Relaxed structures from a DFT study of one O2 molecule on free-standing graphene with a divacancy whose 4 rim atoms are replaced by O

They can include metastable forms, forms that only their symmetry keeps from distorting, and reference structures, such as a clean host or a free molecule. Many lattices were held, and may come from another functional. Learned potentials proposed many of the starting structures, and made any amorphous part.

A sheet (66 C and 6 O atoms, net moment 2 μB), relaxed in r2SCAN+rVV10:
72
Lattice="14.7365 0 0 -7.3683 12.7622 0 0 0 14" pbc="T T F"
C 4.28 0.335 5.62
C 6.756 0.323 5.622
C 9.229 0.319 5.619
C 11.693 0.268 5.607
O 1.862 0.372 5.608
C 6.769 1.741 5.623
C 9.247 1.73 5.62
C 11.756 1.692 5.614
O -0.574 1.778 5.617
C 1.844 1.754 5.621
C 4.302 1.762 5.623
C 8.003 2.443 5.622
C 10.494 2.42 5.619
C 0.632 2.454 5.623
C 3.071 2.464 5.625
C 5.531 2.453 5.624
C 12.957 2.457 5.617
C 10.468 3.845 5.621
C -1.815 3.854 5.622
C 0.633 3.871 5.627
C 3.077 3.878 5.628
C 5.536 3.872 5.627
C 7.999 3.861 5.624
C -0.591 4.586 5.626
C 1.854 4.583 5.629
C 4.31 4.579 5.629
C 6.766 4.573 5.625
C 9.229 4.566 5.623
C 11.682 4.566 5.622
C -3.064 5.992 5.624
C -0.607 5.997 5.626
C 1.845 6.002 5.629
C 4.303 5.994 5.628
C 6.758 5.988 5.625
C 9.22 5.986 5.623
C -1.842 6.713 5.625
C 0.619 6.71 5.627
C 3.074 6.704 5.628
C 5.533 6.697 5.626
C 7.985 6.702 5.622
C 10.442 6.707 5.623
C -4.304 8.132 5.621
C -1.851 8.133 5.624
C 0.611 8.126 5.625
C 3.068 8.12 5.625
C 5.523 8.115 5.622
C 7.968 8.112 5.618
C -0.621 8.838 5.624
C 1.841 8.827 5.624
C 4.301 8.821 5.621
C 6.745 8.827 5.616
C 9.193 8.845 5.617
C -3.09 8.854 5.621
C -5.58 10.241 5.61
C 1.846 10.246 5.62
C 4.307 10.235 5.613
C 6.746 10.244 5.605
C -3.116 10.278 5.619
C -0.625 10.255 5.622
C 3.076 10.937 5.615
C 5.533 10.945 5.603
O 7.95 10.92 5.595
C -4.378 11.007 5.615
C -1.87 10.968 5.621
C 0.608 10.958 5.621
O 5.516 12.325 5.587
C -4.316 12.43 5.615
C -1.852 12.38 5.622
C 0.622 12.376 5.621
C 3.098 12.363 5.614
O 7.401 12.396 8.183
O 6.542 11.546 8.413

A sheet (66 C and 6 O atoms), relaxed in r2SCAN+rVV10:
72
Lattice="14.7365 0 0 -7.3683 12.7622 0 0 0 14" pbc="T T F"
O 1.958 0.461 5.938
C 9.227 0.35 6.423
C 11.694 0.3 6.423
C 11.75 1.718 6.412
O -0.593 1.846 6.446
C 6.769 1.774 6.435
C 9.247 1.766 6.413
C 5.542 2.488 6.442
C 8.009 2.479 6.414
C 10.491 2.452 6.404
C 12.954 2.487 6.416
C -1.821 3.903 6.4
C 0.629 3.897 6.429
C 5.538 3.903 6.423
C 8.001 3.891 6.4
C 10.465 3.875 6.392
C -0.603 4.62 6.404
C 1.851 4.617 6.445
C 4.308 4.608 6.431
C 6.767 4.606 6.403
C 9.231 4.593 6.388
C 11.679 4.603 6.389
C -3.068 6.025 6.384
C -0.615 6.035 6.401
C 1.842 6.025 6.424
C 4.3 6.022 6.414
C 6.757 6.018 6.395
C 9.22 6.019 6.381
C -1.85 6.745 6.392
C 0.613 6.745 6.411
C 3.069 6.737 6.419
C 5.53 6.727 6.401
C 7.984 6.731 6.386
C 10.436 6.738 6.379
C 3.06 8.149 6.417
C 5.52 8.148 6.406
C 7.971 8.142 6.39
C -4.313 8.164 6.383
C -1.86 8.17 6.401
C 0.605 8.158 6.414
C -3.098 8.888 6.399
C -0.632 8.871 6.416
C 1.835 8.86 6.421
C 4.297 8.853 6.415
C 6.74 8.862 6.407
C 9.186 8.862 6.386
C -5.577 10.277 6.421
C -3.131 10.312 6.432
C -0.646 10.295 6.437
C 1.835 10.279 6.427
C 4.305 10.266 6.421
C 6.751 10.276 6.426
O 7.951 10.949 6.448
C -4.393 11.014 6.446
C 0.603 10.994 6.436
C 3.069 10.972 6.425
C 5.529 10.976 6.425
C 0.617 12.41 6.436
C 3.087 12.39 6.424
O 5.507 12.359 6.428
C 4.301 0.386 6.543
C 6.753 0.361 6.452
C 4.304 1.789 6.504
C 0.602 2.502 6.452
C 3.081 2.502 6.531
C 3.074 3.892 6.471
C -1.879 11.001 6.459
C -1.868 12.43 6.489
C 1.837 1.678 6.685
C -4.418 12.498 6.684
O 1.741 1.189 8.062
O -4.892 12.654 8.058

A sheet (66 C and 6 O atoms, net moment 2 μB), relaxed in r2SCAN+rVV10:
72
Lattice="14.7365 0 0 -7.3683 12.7622 0 0 0 14" pbc="T T F"
C 6.745 0.339 5.625
C 9.218 0.336 5.622
C 11.683 0.285 5.611
O 1.851 0.39 5.611
C 4.269 0.352 5.623
C 9.236 1.747 5.623
C 11.745 1.709 5.618
O -0.585 1.795 5.625
C 1.833 1.771 5.624
C 4.291 1.779 5.625
C 6.759 1.758 5.625
C 10.483 2.437 5.622
C 0.621 2.471 5.627
C 3.06 2.481 5.627
C 5.52 2.469 5.626
C 7.992 2.46 5.625
C 12.946 2.474 5.622
C -1.826 3.871 5.626
C 0.622 3.888 5.63
C 3.066 3.894 5.63
C 5.525 3.888 5.628
C 7.988 3.878 5.625
C 10.457 3.862 5.624
C -0.602 4.603 5.629
C 1.843 4.6 5.631
C 4.299 4.596 5.629
C 6.756 4.589 5.626
C 9.218 4.583 5.624
C 11.671 4.583 5.625
C -3.075 6.009 5.625
C -0.618 6.013 5.629
C 1.834 6.019 5.63
C 4.293 6.011 5.628
C 6.748 6.005 5.624
C 9.209 6.002 5.623
C -1.853 6.73 5.626
C 0.608 6.727 5.629
C 3.063 6.721 5.628
C 5.522 6.714 5.625
C 7.974 6.719 5.621
C 10.431 6.724 5.623
C -4.315 8.149 5.621
C -1.862 8.15 5.625
C 0.6 8.143 5.627
C 3.057 8.137 5.625
C 5.513 8.132 5.62
C 7.957 8.129 5.615
C 1.831 8.844 5.625
C 4.29 8.838 5.62
C 6.734 8.844 5.613
C -3.101 8.871 5.622
C -0.632 8.855 5.626
C 9.182 8.862 5.614
C -5.591 10.258 5.607
C -3.127 10.295 5.621
C -0.636 10.272 5.625
C 1.835 10.263 5.622
C 4.296 10.252 5.614
C 6.736 10.261 5.602
O 7.94 10.936 5.588
C -4.389 11.024 5.615
C -1.881 10.985 5.624
C 0.597 10.975 5.623
C 3.065 10.954 5.616
C 5.522 10.962 5.603
O 5.505 12.342 5.593
C -4.327 12.447 5.618
C -1.863 12.397 5.624
C 0.611 12.393 5.623
C 3.087 12.381 5.616
O 7.621 12.152 8.265
O 6.613 11.462 8.412

A sheet (66 C and 6 O atoms, net moment 2 μB), relaxed in r2SCAN+rVV10:
72
Lattice="14.7365 0 0 -7.3683 12.7622 0 0 0 14" pbc="T T F"
O 0.768 1.41 5.585
O 0.274 0.302 5.791
C 11.696 0.307 8.386
O 1.864 0.412 8.414
C 4.282 0.374 8.39
C 6.758 0.361 8.383
C 9.232 0.358 8.382
C 11.759 1.73 8.389
O -0.57 1.817 8.415
C 1.848 1.793 8.404
C 4.305 1.8 8.39
C 6.772 1.78 8.383
C 9.25 1.769 8.382
C 0.634 2.494 8.405
C 3.074 2.502 8.394
C 5.535 2.491 8.385
C 8.006 2.482 8.382
C 10.497 2.459 8.384
C 12.961 2.496 8.396
C -1.812 3.893 8.39
C 0.635 3.91 8.394
C 3.08 3.916 8.387
C 5.539 3.91 8.383
C 8.002 3.9 8.381
C 10.471 3.884 8.383
C -0.588 4.625 8.391
C 1.857 4.622 8.388
C 4.313 4.618 8.383
C 6.769 4.611 8.381
C 9.232 4.605 8.382
C 11.685 4.605 8.384
C -3.061 6.03 8.383
C -0.604 6.035 8.386
C 1.848 6.04 8.383
C 4.306 6.033 8.38
C 6.761 6.027 8.379
C 9.223 6.024 8.381
C 0.622 6.749 8.383
C 3.077 6.743 8.38
C 5.535 6.736 8.378
C 7.988 6.741 8.38
C 10.445 6.746 8.382
C -1.839 6.752 8.384
C -4.301 8.171 8.382
C -1.848 8.172 8.382
C 0.614 8.165 8.381
C 3.071 8.159 8.378
C 5.526 8.154 8.377
C 7.971 8.151 8.38
C -3.088 8.893 8.383
C -0.618 8.876 8.382
C 1.844 8.866 8.379
C 4.304 8.86 8.377
C 6.748 8.866 8.379
C 9.196 8.883 8.382
C -5.577 10.28 8.387
C -3.114 10.317 8.385
C -0.623 10.294 8.382
C 1.849 10.285 8.379
C 4.31 10.274 8.378
C 6.749 10.283 8.381
C -4.376 11.046 8.389
C -1.867 11.007 8.384
C 0.611 10.996 8.381
C 3.079 10.976 8.379
C 5.536 10.983 8.38
O 7.954 10.959 8.389
C -1.849 12.419 8.384
C 0.625 12.415 8.381
C 3.101 12.402 8.382
O 5.519 12.365 8.387
C -4.313 12.469 8.395
